Simulation summary

At the r2SCAN+rVV10 level, WO3 (tungstia) (#14) shows a net magnetization of 0.00 μ_B/atom.
According to r2SCAN+rVV10, NdCdAsO (#129) (remark: 4f moments left out) has a net magnetization of 0.00 μ_B/atom.
At the r²SCAN level, Y4Ir7Ga6 (Im-3m) shows a net magnetization of 0.00 μ_B/atom.
According to r²SCAN, the Y-Al compound Y2Al (#62) has a net magnetization of 0.00 μ_B/atom.
According to r2SCAN0, double perovskite barium holmium niobate (remark: 4f moments left out) has a net magnetization of 0.00 μ_B/atom.
At the GGA-PBEsol level, Lu2Se (lutetium selenide) (#194) (remark: the magnetic order is undecided) shows a net magnetization of 0.30 μ_B/atom.
At the r2SCAN+U level, CaCu3Fe2Sb2O12 (#201) shows a net magnetization of 0.35 μ_B/atom.
At the r²SCAN level, double perovskite Ca2InOsO6 shows a net magnetization of 0.00 μ_B/atom.
At the HSE06+D3 level, AgCuCdSiSe4 (#82) shows a net magnetization of 0.00 μ_B/atom.
At the r2SCAN+rVV10 level, KGe3As3 (#62) shows a net magnetization of 0.00 μ_B/atom.
At the r2SCAN+rVV10 level, defect chalcopyrite zinc indium selenide shows a net magnetization of 0.00 μ_B/atom.
At the r²SCAN level, the Mn-Co-Ga compound Mn5Co6Ga (#65) shows a net magnetization of 1.67 μ_B/atom.